DFT results

According to HSEsol, Cs2GeI4(100) in I4/mmm, #139 (11.6 Å film) has an ionization energy of 5.13 eV.

At the PBEsol+SOC level, the (001) surface of UMn4P2 in P42/mnm (7.1 Å film) (remark: doubtful) shows a net moment of 0.55 μB/atom.

At the r2SCAN meta-GGA level, Y2PtAg(110) in P4/mmm, #123 (7.4 Å film) shows a mean distance to the nearest neighbour of 2.948 Å, a distance between the film's outermost nuclei of 4.995 Å and a shortest distance between two atoms of 2.815 Å.

According to GGA-PBEsol, Ba2AuO2Cl in R-3m, #166 has a shear modulus (Hill average) of 14.15 GPa, a Young's modulus (Hill average) of 38.58 GPa, an elastic constant C11 of 73.91 GPa, an elastic constant C12 of 43.00 GPa, an elastic constant C13 of 32.36 GPa and an elastic constant C33 of 63.57 GPa.

At the MACE-MPA-0 (machine-learned potential) level, Pt3Ni5 in Cmmm, #65 shows a shear modulus (Hill average) of 85.08 GPa, a Young's modulus (Hill average) of 225.7 GPa, a Poisson's ratio (Hill average) of 0.326, a longitudinal speed of sound in a polycrystal of 4.823 km/s, a transverse speed of sound in a polycrystal of 2.449 km/s and an elastic Debye temperature of 348.8 K.

At the r²SCAN+D3(BJ) level, a 2D form of NbMoS3Se in Pm, #6 (2 layers) shows a computed band gap of 0.00 eV.

At the GGA-PBEsol level, Au5CuSn6 in P-31m, #162 shows a bulk modulus of 92 GPa.

According to HSE06 hybrid DFT, FeAsSe in P21/c (remark: doubtful: it includes the strain energy of another functional's geometry) has an energy of formation of -0.03 eV/atom.

At the MACE-MPA-0 (machine-learned potential) level, HfTi3Pt6 in Amm2, #38 shows a volume of 16.5 Å³/atom.

According to PET-OMat-S (machine-learned potential), As_Ge (site 3 of 3) in Sr4SiGe3 in Pmm2, #25 (1 in 12) has a substitution energy of -0.39 eV.

At the GGA-PBEsol level, V2Ir3Al in P4/mmm, #123 shows a volume of 13.5 Å³/atom.

According to HSE06 hybrid DFT, Zn_Au (14-fold site) in Ca3ScAu4 in P4/mmm, #123 (1 in 16) has a substitution energy of 1.11 eV.

At the DFT-LDA level, Cu_Ag in AgHg2GaS4 in I-42m, #121 (1 in 4) (remark: doubtful: it includes the strain energy of another functional's geometry) shows a substitution energy of -0.26 eV.

At the HSE06 hybrid DFT level, Hf_Nb (next to 1 As and 5 P) in Nb2AsP in Pc, #7 (1 in 16) (remark: doubtful) shows a computed gap between filled and empty levels of 0.000 eV.

According to r2SCAN meta-GGA, a (001)-oriented film of Co2PtNi2 (about 8 Å thick ({110} on the underlying tetragonal axes), with Mn for the outermost Co) has a net moment of 1.59 μB/atom.

According to AK13, Bi_Te in K2Li2SeTe in P4mm, #99 (1 in 4) has a net spin moment of the cell of 1 μB and a largest spin moment on one atom of 0.361 μB.